Calculated properties

At the rev-vdW-DF2//r2SCAN+rVV10 level, the etch step (*N)2(*NH)Si(OH) + H2O(g) → (*N)2Si(OH)2···*NH2 (H2O adding across the Si-N back bond (to *NH), with a neighbouring group of the surface as the proton's relay) on amorphous Si3N4 with 4.3 NH2 and 4.3 NH per nm² (at the Si that starts bonded to O at 1.64, N at 1.71, N at 1.79 and N at 1.86 Å, 1.16 nm² cell) (remark: r2SCAN+rVV10 missed its lab check on barriers; its edge-sharing tetrahedra may be unusually reactive; one patch of a glass that a learned potential made; one site of one small amorphous model; other bonds change too; the surface is metastable, as it has a lower form) shows an E_act (adsorbed reactants → TS) of 2.46 eV, an E(TS) − E(separated reactants) of 1.75 eV and an energy barrier for the reverse reaction of 4.08 eV.
According to CCSD(T)//ωB97X-D3(BJ), the vapor-phase ligand metathesis of PtCl2(CO)2 with SiF4 giving PtClF(CO)2 and SiClF3 (remark: not checked against measurements) has a heat of reaction ΔH at 298 K of 130.8 kJ mol⁻¹.
At the RPBE ΔSCF on r2SCAN+rVV10 geometries level, a surface Ru atom (bonded to 3 H and 9 Ru, and to Si of the adsorbate; 0.1 Å above the adsorbate-free surface's top heavy atom) beside intact adsorbed SiH3(NEt2) on Ru(0001), with a full layer of H in fcc hollows (coverage 0.99 per nm²) (remark: its lab check passed, but had no case like this) shows a Ru 3d5/2 binding energy (referenced to the Fermi level, calibrated to one measured line) of 279.75 eV and a Ru 3d5/2 BE shift from the substrate signal of -0.25 eV.
According to TASK on r2SCAN geometries, Zn2SnO4 (P4122) with 6.25% of the Zn sites occupied by W (1.5×10²¹ cm⁻³) (periodic array of neutral dopants, site beside 6 O, at the undoped r2SCAN lattice, site symmetry 2, no spin-orbit coupling) (remark: not checked against measurements) has a net magnetisation per impurity atom of 3.05 Bohr magnetons, a local magnetization on W of 2.39 Bohr magnetons and a magnetic moment on the atoms neighboring W of 0.01 Bohr magnetons.
At the LDA level, the P21/c monoclinic phase of ZrO2 with Be dopants at 3.12% of cation sites and charge-neutralizing O vacancies at 1.56% of sites (clamped to the polar phase's (001) plane at -2% biaxial strain, in its own lowest orientation, one quasi-random Zr31BeO63 cell) (remark: not checked against measurements) shows a total energy relative to the ferroelectric orthorhombic (Pca2_1) film of -46.3 meV per formula unit.
At the harmonic transition-state theory on rev-vdW-DF2 level, Al(CH3)3F* + WF5* → Al(CH3)2F* + W(CH3)F5* on W(110) (remark: this method missed its lab check on barriers; a pose with a barely broken bond is lower; a lower path, on which other bonds change too, may exist; the path's real top is probably higher; a lower minimum lies just before the saddle; only an estimate, as no saddle converged; further bonds break past the saddle) shows a log10 of the site-normalized forward rate constant in s⁻¹ at unit coverages, 200 °C of 5.4, a log10 of the site-normalized forward rate constant in s⁻¹ at unit coverages, 300 °C of 6.7 and a log10 of the site-normalized forward rate constant in s⁻¹ at unit coverages, 400 °C of 7.7.
According to PBEsol, silicon carbide (No. 186) (6H polytype, in shear on (10-10) along [-12-10], other stresses relaxed) has a true shear stress at a shear strain of 21% of 30.4 GPa, a true shear stress at a shear strain of 24.5% of 31.8 GPa, a true shear stress at a shear strain of 28% of 32.3 GPa, a true shear stress at a shear strain of 31.5% of 31.8 GPa and a true shear stress at a shear strain of 35% of 30.1 GPa.
At the r2SCAN+rVV10 on rev-vdW-DF2 geometries level, an ordered monolayer of the amine C18H39N (R-NH2 → RNH2*, R = octadecyl) on pristine (001) facet of monoclinic-phase ZrO2 (remark: not checked against measurements; the surface may rebuild to a lower form; a small difference, which magnifies errors; at one density or more, includes a rearrangement of the surface) shows an energy change per molecule added on taking the packing density from 2.48 to 3.73 per nm² (negative if energy is released) of -3.1 eV.